DFT results

1. V3B4 (Immm): TASK (remark: not checked against measurements) areal ballistic conductance for transport normal to the (111) plane 0.798 ×10¹⁵ S/m², orientation-averaged ballistic conductance per unit area 0.794 ×10¹⁵ S/m²
2. TaOsTe4 (Pmn21), r2SCAN structure, axes a < b < c: r2SCAN with spin–orbit coupling (remark: without dispersion, so weakly bound layers or chains may lie too far apart) areal ballistic conductance for transport normal to the (001) plane 0.0369 ×10¹⁵ S/m², areal ballistic conductance for transport normal to the (100) plane 0.210 ×10¹⁵ S/m², areal ballistic conductance for transport normal to the (010) plane 0.0736 ×10¹⁵ S/m², areal ballistic conductance for transport normal to the (110) plane 0.202 ×10¹⁵ S/m², areal ballistic conductance for transport normal to the (101) plane 0.203 ×10¹⁵ S/m², areal ballistic conductance for transport normal to the (011) plane 0.0638 ×10¹⁵ S/m²
3. AlAu (P21/m): RPBE (remark: not checked against measurements) areal ballistic conductance for transport normal to the (001) plane 0.648 ×10¹⁵ S/m², areal ballistic conductance for transport normal to the (100) plane 0.418 ×10¹⁵ S/m², areal ballistic conductance for transport normal to the (010) plane 0.487 ×10¹⁵ S/m², areal ballistic conductance for transport normal to the (110) plane 0.499 ×10¹⁵ S/m², areal ballistic conductance for transport normal to the (101) plane 0.570 ×10¹⁵ S/m², areal ballistic conductance for transport normal to the (011) plane 0.552 ×10¹⁵ S/m²
4. Sn5Rh6B2 (P-62m), relaxed using the r2SCAN functional: DFT-PBEsol areal ballistic conductance for transport normal to the (0001) plane 0.338 ×10¹⁵ S/m², areal ballistic conductance for transport normal to the (10-10) plane 0.314 ×10¹⁵ S/m², areal ballistic conductance for transport normal to the (11-20) plane 0.321 ×10¹⁵ S/m², areal ballistic conductance for transport normal to the (10-11) plane 0.323 ×10¹⁵ S/m²
5. Ga4Ti2Zr (I4/mmm), relaxed using the r2SCAN functional: DFT-r2SCAN areal ballistic conductance for transport normal to the (001) plane 0.743 ×10¹⁵ S/m², areal ballistic conductance for transport normal to the (100) plane 0.469 ×10¹⁵ S/m², areal ballistic conductance for transport normal to the (110) plane 0.444 ×10¹⁵ S/m², areal ballistic conductance for transport normal to the (101) plane 0.628 ×10¹⁵ S/m², areal ballistic conductance for transport normal to the (111) plane 0.585 ×10¹⁵ S/m²
6. NiHfSi (Pnma), r2SCAN-optimized geometry with lattice parameters b < a < c: DFT-HSE06 (remark: its Fermi surface is small, so slight doping could change this greatly) areal ballistic conductance for transport normal to the (001) plane 0.0423 ×10¹⁵ S/m², areal ballistic conductance for transport normal to the (100) plane 0.0387 ×10¹⁵ S/m², areal ballistic conductance for transport normal to the (010) plane 0.0605 ×10¹⁵ S/m², areal ballistic conductance for transport normal to the (110) plane 0.0575 ×10¹⁵ S/m², areal ballistic conductance for transport normal to the (101) plane 0.0434 ×10¹⁵ S/m², areal ballistic conductance for transport normal to the (011) plane 0.0580 ×10¹⁵ S/m²
7. Ga (Cmce), geometry optimized at the r²SCAN level, axis convention a < c < b: DFT-HSE06 areal ballistic conductance for transport normal to the (001) plane 0.344 ×10¹⁵ S/m², areal ballistic conductance for transport normal to the (100) plane 0.562 ×10¹⁵ S/m², areal ballistic conductance for transport normal to the (010) plane 0.179 ×10¹⁵ S/m², areal ballistic conductance for transport normal to the (110) plane 0.504 ×10¹⁵ S/m², areal ballistic conductance for transport normal to the (101) plane 0.474 ×10¹⁵ S/m², areal ballistic conductance for transport normal to the (011) plane 0.308 ×10¹⁵ S/m²
8. CrB-type SrSi (Cmcm), r2SCAN structure, axes c < a < b: LAK areal ballistic conductance for transport normal to the (111) plane 0.162 ×10¹⁵ S/m²
9. ScIr3Si7 (R-3c), r2SCAN structure: DFT-r2SCAN (remark: its Fermi surface is small, so slight doping could change this greatly) areal ballistic conductance for transport normal to the (0001) plane 0.0214 ×10¹⁵ S/m², areal ballistic conductance for transport normal to the (10-10) plane 0.0274 ×10¹⁵ S/m², areal ballistic conductance for transport normal to the (11-20) plane 0.0273 ×10¹⁵ S/m², areal ballistic conductance for transport normal to the (10-11) plane 0.0278 ×10¹⁵ S/m²
10. Ru5Ta3B2 (P4/mbm), relaxed using the r2SCAN functional: DFT-r2SCAN areal ballistic conductance for transport normal to the (001) plane 0.343 ×10¹⁵ S/m², areal ballistic conductance for transport normal to the (100) plane 0.0516 ×10¹⁵ S/m², areal ballistic conductance for transport normal to the (110) plane 0.0568 ×10¹⁵ S/m², areal ballistic conductance for transport normal to the (101) plane 0.327 ×10¹⁵ S/m², areal ballistic conductance for transport normal to the (111) plane 0.313 ×10¹⁵ S/m²
11. D011 NiAl3, relaxed using the r2SCAN functional, c the shortest axis and b the longest: DFT-PBEsol areal ballistic conductance for transport normal to the (111) plane 0.501 ×10¹⁵ S/m²
12. PtScP (Pnma), r2SCAN-optimized geometry with lattice parameters b < a < c: DFT-HSE06 (remark: its Fermi surface is small, so slight doping could change this greatly) areal ballistic conductance for transport normal to the (111) plane 0.0527 ×10¹⁵ S/m²
13. LiGe (I41/a), relaxed using the r2SCAN functional: r2SCAN with spin–orbit coupling (remark: its Fermi surface is small, so slight doping could change this greatly) areal ballistic conductance for transport normal to the (001) plane 0.0424 ×10¹⁵ S/m², areal ballistic conductance for transport normal to the (100) plane 0.0489 ×10¹⁵ S/m², areal ballistic conductance for transport normal to the (110) plane 0.0494 ×10¹⁵ S/m², areal ballistic conductance for transport normal to the (101) plane 0.0456 ×10¹⁵ S/m², areal ballistic conductance for transport normal to the (111) plane 0.0465 ×10¹⁵ S/m²
14. PdLi (P-6m2): DFT-r2SCAN (remark: not checked against measurements) areal ballistic conductance for transport normal to the (0001) plane 0.257 ×10¹⁵ S/m², areal ballistic conductance for transport normal to the (10-10) plane 0.723 ×10¹⁵ S/m², areal ballistic conductance for transport normal to the (11-20) plane 0.768 ×10¹⁵ S/m², areal ballistic conductance for transport normal to the (10-11) plane 0.649 ×10¹⁵ S/m², orientation-averaged ballistic conductance per unit area 0.630 ×10¹⁵ S/m²
15. SnPd5Si (P4/mmm), relaxed using the r2SCAN functional: DFT-HSE06 areal ballistic conductance for transport normal to the (001) plane 0.273 ×10¹⁵ S/m², areal ballistic conductance for transport normal to the (100) plane 0.256 ×10¹⁵ S/m², areal ballistic conductance for transport normal to the (110) plane 0.268 ×10¹⁵ S/m², areal ballistic conductance for transport normal to the (101) plane 0.259 ×10¹⁵ S/m², areal ballistic conductance for transport normal to the (111) plane 0.261 ×10¹⁵ S/m²
16. Ni2HfSb (P63/mmc), r2SCAN structure: DFT-PBEsol areal ballistic conductance for transport normal to the (0001) plane 0.325 ×10¹⁵ S/m², areal ballistic conductance for transport normal to the (10-10) plane 0.571 ×10¹⁵ S/m², areal ballistic conductance for transport normal to the (11-20) plane 0.575 ×10¹⁵ S/m², areal ballistic conductance for transport normal to the (10-11) plane 0.539 ×10¹⁵ S/m²